Within r²SCAN, Heusler Ni2ZrIn (space group Fm-3m) is found to have a net spin moment of 0.00 Bohr magnetons per atom.
cubic Ag3AsS4 (space group P-43m) was studied in r²SCAN, where its net spin moment equals 0.00 Bohr magnetons per atom.
tetragonal V2BiYO8 (space group I-4m2) was studied in r²SCAN, where its net spin moment equals 0.00 Bohr magnetons per atom.
Within r²SCAN, raspite (PbWO4) (space group P21/c) is found to have a net spin moment of 0.00 Bohr magnetons per atom.
Within r²SCAN, orthorhombic RhVP (space group Pnma) is found to have a net spin moment of 0.00 Bohr magnetons per atom.
Within r2SCAN+rVV10, stannite-type ZnCu2GeS4 is found to have a net spin moment of 0.00 Bohr magnetons per atom.
defect zinc-blende Si3P4 was studied in r2SCAN+rVV10, where its net spin moment equals 0.00 Bohr magnetons per atom.
monoclinic BiYO3 (space group Cc) was studied in r²SCAN, where its net spin moment equals 0.00 Bohr magnetons per atom.
Within r²SCAN, orthorhombic Cu4MgY2Ge4 (space group Immm) is found to have a net spin moment of 0.00 Bohr magnetons per atom.
Pt4Cu3 (space group R3) was studied in r2SCAN+rVV10, where its net spin moment equals 0.00 Bohr magnetons per atom.
Within HSE, Cu16Mg7FeO32 (space group P1) (remark: the magnetic order is undecided) is found to have a net spin moment of 0.07 Bohr magnetons per atom.
Within r²SCAN, C11b PdZr2 is found to have a net spin moment of 0.00 Bohr magnetons per atom.
samarium gallium garnet (Ga5Sm3O12) was studied in HSE (remark: 4f moments left out), where its net spin moment equals 0.00 Bohr magnetons per atom.
L12 Zn3Nb was studied in r2SCAN+rVV10, where its net spin moment equals 0.00 Bohr magnetons per atom.
Within r2SCAN+rVV10, monoclinic IrSn7Pb8Te16 (space group Cm) is found to have a net spin moment of 0.00 Bohr magnetons per atom.
LaMg10Pd2 (space group Fmmm) was studied in r²SCAN, where its net spin moment equals 0.00 Bohr magnetons per atom.